Task: estimate the HSE06 result for a V_O–N complex near the o-Hf$_{0.5}$Zr$_{0.5}$O$_2$(100)/a-SiO$_2$ interface (within orthorhombic-phase Hf$_{0.5}$Zr$_{0.5}$O$_2$ at a distance of 0.3 Å from interface 1) (remark: one site in one model; shallow levels aren't counted; the passivant doesn't stay bonded at the defect; includes a wider rearrangement of the stack; a more oxidized form may be more stable; its depth differs with its charge).
Answer: lowest-formation-energy charge state at the VBM of orthorhombic Hf$_{0.5}$Zr$_{0.5}$O$_2$ 5 e

Task: estimate the TASK result for V_O near the interface of orthorhombic Hf$_{0.5}$Zr$_{0.5}$O$_2$ with its (100) face on amorphous Al$_2$O$_3$ (a-Al$_2$O$_3$ side, 3.4 Å from interface 1, site with 3 Al nearest neighbors) (remark: one site in one model; shallow levels aren't counted; the defect moves or rebonds away from this site; a lower structure may be missing).
Answer: lowest-formation-energy charge state at the VBM of orthorhombic Hf$_{0.5}$Zr$_{0.5}$O$_2$ 2 e and favoured charge state with the Fermi level at the conduction band edge of orthorhombic Hf$_{0.5}$Zr$_{0.5}$O$_2$ 0.00 e